{"compound": "TlBiP2S6", "space_group": "P21", "method": "r2SCAN shifted to the HSE06 gap", "long-wavelength index of refraction": 2.65, "ε_∞": 7.01, "n(589 nm)": 2.88, "static electronic birefringence": 0.124, "refractive-index anisotropy at 589 nm": 0.140, "direct-transition absorption onset at α = 1 × 10⁴ cm⁻¹ [eV]": 2.83}
{"compound": "Cu2Bi2O2TeS", "space_group": "P4mm, #99", "method": "r2SCAN shifted to the HSE06 gap", "long-wavelength index of refraction": 3.46, "ε_∞": 12.0, "n(589 nm)": 4.56, "static electronic birefringence": 0.153, "refractive-index anisotropy at 589 nm": 0.221, "direct-transition absorption onset at α = 1 × 10⁴ cm⁻¹ [eV]": 1.11}
{"compound": "CoK3F6", "space_group": "C2/m, #12", "method": "r2SCAN+U shifted to the HSE06 gap", "long-wavelength index of refraction": 1.45, "ε_∞": 2.11, "n(589 nm)": 1.47, "static electronic birefringence": 0.016, "refractive-index anisotropy at 589 nm": 0.017, "Abbe number V_d": 45}
{"compound": "PbInSeI", "space_group": "R3m", "method": "r2SCAN+rVV10 shifted to the HSE06 gap", "long-wavelength index of refraction": 3.26, "ε_∞": 10.6, "n(589 nm)": 3.93, "static electronic birefringence": 0.231, "refractive-index anisotropy at 589 nm": 0.386, "direct-transition absorption onset at α = 1 × 10⁴ cm⁻¹ [eV]": 1.50}
{"compound": "Mg3BN3", "space_group": "P63/m", "method": "r2SCAN shifted to the HSE06 gap", "long-wavelength index of refraction": 2.13, "ε_∞": 4.55, "n(589 nm)": 2.21, "static electronic birefringence": 0.206, "refractive-index anisotropy at 589 nm": 0.243, "Abbe number V_d": 20}
{"compound": "Mo2PmCsO8", "space_group": "P-3m1, #164", "method": "r2SCAN shifted to the HSE06 gap", "long-wavelength index of refraction": 1.75, "ε_∞": 3.08, "n(589 nm)": 1.79, "static electronic birefringence": 0.037, "refractive-index anisotropy at 589 nm": 0.038, "Abbe number V_d": 31}
{"compound": "ordered Cs0.5Na0.5NH2", "space_group": "P3_221, #154", "method": "r2SCAN shifted to the HSE06 gap", "long-wavelength index of refraction": 1.62, "ε_∞": 2.63, "n(589 nm)": 1.65, "static electronic birefringence": 0.035, "refractive-index anisotropy at 589 nm": 0.050, "Abbe number V_d": 25}
{"compound": "MgP8N14", "space_group": "Cmcm, #63", "method": "r2SCAN shifted to the HSE06 gap", "long-wavelength index of refraction": 1.99, "ε_∞": 3.95, "n(589 nm)": 2.02, "static electronic birefringence": 0.007, "refractive-index anisotropy at 589 nm": 0.009, "Abbe number V_d": 48}